Simulation summary

| Crystal | Symmetry | Case | Functional | Remark | Result |
|---|---|---|---|---|---|
| ordered Ge0.75Si0.25 | P3m1 | wavelength: 940, thickness: 600, diameter: 5, bias: 1.2, gap: HSE06, bands: hse06, shift: 0.2 | a photodiode's simulation (drift-diffusion from r²SCAN and HSE06, with an input set by hand) | with an input set by hand | PD bandwidth 160.24 GHz; quantum efficiency η at λ = 940 nm 25 %; bandwidth-efficiency product 40.46 GHz; saturation photocurrent density 71374.1 A/cm² |
| ordered InAs0.6P0.4 | R3m | wavelength: 850, thickness: 1500, diameter: 30, bias: 3, gap: HSE06, bands: hse06 | a photodiode's simulation (drift-diffusion, with HSE06's gap and carriers and r²SCAN+rVV10's spectrum) | - | PD bandwidth 36.61 GHz; quantum efficiency η at λ = 850 nm 100 %; bandwidth-efficiency product 36.51 GHz; saturation photocurrent density 4420.3 A/cm² |
| Ba3Bi2O6 | I4/mmm | - | a photodiode's simulation (drift-diffusion, with HSE06's gap and AMSET on r²SCAN's bands) | - | PD bandwidth 6.74 GHz; bandwidth-efficiency product 6.37 GHz; saturation photocurrent density 5230.6 A/cm²; quantum efficiency η at λ = 580 nm 95 % |
| ZnIn2S4 | P2/m | - | a photodiode's simulation (drift-diffusion, with HSE06's gap and AMSET on r²SCAN's bands) | - | PD bandwidth 7.32 GHz; bandwidth-efficiency product 7.32 GHz; saturation photocurrent density 425.9 A/cm²; quantum efficiency η at λ = 355 nm 100 % |
| ordered Sb2Se1.5S1.5 | P21/m | - | a photodiode's simulation (drift-diffusion, with HSE06's gap and AMSET on r²SCAN's bands) | - | PD bandwidth 6.87 GHz; bandwidth-efficiency product 6.87 GHz; saturation photocurrent density 3644.0 A/cm²; quantum efficiency η at λ = 405 nm 100 % |
| ZnBeO2 | Pna21 | wavelength: 193, thickness: 1200, diameter: 40, bias: 3, gap: HSE06, bands: semilocal | a photodiode's simulation (drift-diffusion, with HSE06's gap and AMSET on r²SCAN's bands) | - | PD bandwidth 19.93 GHz; quantum efficiency η at λ = 193 nm 100 %; bandwidth-efficiency product 19.93 GHz; saturation photocurrent density 2012.2 A/cm² |
| BeIn2S4 | Fd-3m | wavelength: 355, thickness: 2000, diameter: 50, bias: 3, gap: HSE06, bands: semilocal | a photodiode's simulation (drift-diffusion, with HSE06's gap and AMSET on r²SCAN's bands) | - | PD bandwidth 3.97 GHz; quantum efficiency η at λ = 355 nm 100 %; bandwidth-efficiency product 3.95 GHz; saturation photocurrent density 394.5 A/cm² |
| InP | - | wavelength: 670, thickness: 2000, diameter: 20, bias: 3, gap: HSE06, bands: semilocal | a photodiode's simulation (drift-diffusion, with HSE06's gap and AMSET on r²SCAN's bands) | - | PD bandwidth 38.59 GHz; quantum efficiency η at λ = 670 nm 100 %; bandwidth-efficiency product 38.58 GHz; saturation photocurrent density 3811.3 A/cm² |
| ordered Cd0.5Zn0.5GeAs0.5P1.5 | P1 | wavelength: 670, thickness: 2000, diameter: 20, bias: 3, gap: HSE06, bands: semilocal | a photodiode's simulation (drift-diffusion, with HSE06's gap and AMSET on r²SCAN's bands) | - | PD bandwidth 24.75 GHz; quantum efficiency η at λ = 670 nm 99 %; bandwidth-efficiency product 24.57 GHz; saturation photocurrent density 3223.3 A/cm² |
| Al4As2S3 | Cmc21 | wavelength: 266, thickness: 1200, diameter: 40, bias: 3, gap: HSE06, bands: semilocal | a photodiode's simulation (drift-diffusion, with HSE06's gap and AMSET on r²SCAN's bands) | - | PD bandwidth 13.78 GHz; quantum efficiency η at λ = 266 nm 100 %; bandwidth-efficiency product 13.78 GHz; saturation photocurrent density 1076.8 A/cm² |
| CeTh4O10 | I4/mmm | - | a photodiode's simulation (drift-diffusion, with HSE06's gap and AMSET on r²SCAN's bands) | - | PD bandwidth 1.38 GHz; bandwidth-efficiency product 1.38 GHz; saturation photocurrent density 222.1 A/cm²; quantum efficiency η at λ = 248 nm 100 % |
| GeSiH3 | C2/m | wavelength: 355, thickness: 2000, diameter: 50, bias: 3, gap: HSE06, bands: semilocal | a photodiode's simulation (drift-diffusion, with HSE06's gap and AMSET on r²SCAN's bands) | - | PD bandwidth 10.55 GHz; quantum efficiency η at λ = 355 nm 100 %; bandwidth-efficiency product 10.55 GHz; saturation photocurrent density 389.9 A/cm² |
| CdGeAs2 | Pna21 | wavelength: 850, thickness: 800, diameter: 10, bias: 2.8, gap: HSE06, bands: hse06 | a photodiode's simulation (drift-diffusion, with HSE06's gap and carriers and r²SCAN+rVV10's spectrum) | - | PD bandwidth 93.60 GHz; quantum efficiency η at λ = 850 nm 96 %; bandwidth-efficiency product 89.50 GHz; saturation photocurrent density 32199.8 A/cm² |
| HgGe2O5 | Pbam | wavelength: 355, thickness: 2000, diameter: 80, bias: 5, gap: HSE06, bands: semilocal | a photodiode's simulation (drift-diffusion, with HSE06's gap and AMSET on r²SCAN's bands) | - | PD bandwidth 5.60 GHz; quantum efficiency η at λ = 355 nm 100 %; bandwidth-efficiency product 5.58 GHz; saturation photocurrent density 497.7 A/cm² |
| ordered CdGe0.5Si0.5As2 | I-4 | wavelength: 850, thickness: 800, diameter: 10, bias: 2.8, gap: HSE06, bands: hse06 | a photodiode's simulation (drift-diffusion, with HSE06's gap and carriers and r²SCAN+rVV10's spectrum) | - | PD bandwidth 79.50 GHz; quantum efficiency η at λ = 850 nm 87 %; bandwidth-efficiency product 69.08 GHz; saturation photocurrent density 32117.6 A/cm² |
| Tl2HgS4 | I-4 | wavelength: 940, thickness: 800, diameter: 10, bias: 2.8, gap: HSE06, bands: hse06 | a photodiode's simulation (drift-diffusion, with HSE06's gap and carriers and r²SCAN+rVV10's spectrum) | - | PD bandwidth 17.35 GHz; quantum efficiency η at λ = 940 nm 90 %; bandwidth-efficiency product 15.66 GHz; saturation photocurrent density 7600.4 A/cm² |
| LiGaO2 | Pna21 | wavelength: 193, thickness: 1200, diameter: 40, bias: 3, gap: HSE06, bands: semilocal | a photodiode's simulation (drift-diffusion, with HSE06's gap and AMSET on r²SCAN's bands) | - | PD bandwidth 18.79 GHz; quantum efficiency η at λ = 193 nm 100 %; bandwidth-efficiency product 18.79 GHz; saturation photocurrent density 1530.1 A/cm² |
| orthorhombic CsPbCl3 | Pnma | wavelength: 430, thickness: 500, diameter: 20, bias: 1.2, gap: HSE06, bands: semilocal | a photodiode's simulation (drift-diffusion, with HSE06's gap and AMSET on r²SCAN's bands) | - | PD bandwidth 13.33 GHz; quantum efficiency η at λ = 430 nm 99 %; bandwidth-efficiency product 13.15 GHz; saturation photocurrent density 2876.2 A/cm² |
| fischesserite Ag3AuSe2 | - | - | a photodiode's simulation (drift-diffusion, with HSE06's gap and AMSET on r²SCAN's bands) | - | PD bandwidth 6.03 GHz; bandwidth-efficiency product 6.03 GHz; saturation photocurrent density 663.4 A/cm²; quantum efficiency η at λ = 780 nm 100 % |
| HgIBr | Cmc21 | wavelength: 355, thickness: 2000, diameter: 50, bias: 3, gap: HSE06, bands: semilocal | a photodiode's simulation (drift-diffusion, with HSE06's gap and AMSET on r²SCAN's bands) | - | PD bandwidth 0.31 GHz; quantum efficiency η at λ = 355 nm 100 %; bandwidth-efficiency product 0.31 GHz; saturation photocurrent density 21.0 A/cm² |
| CaAs2O6 | Pnma | wavelength: 193, thickness: 2000, diameter: 80, bias: 5, gap: HSE06, bands: semilocal | a photodiode's simulation (drift-diffusion, with HSE06's gap and AMSET on r²SCAN's bands) | - | PD bandwidth 5.89 GHz; quantum efficiency η at λ = 193 nm 100 %; bandwidth-efficiency product 5.89 GHz; saturation photocurrent density 551.1 A/cm² |